compound, symmetry, system, theory, remark, substitutional energy [eV]
Mg4SSe3, R3m, "chlorine-for-selenium substitution (ClSe) (site 1 of 3), on 1 of 12 sublattice sites", PW91, doubtful: it includes the strain energy of another functional's geometry, 1.30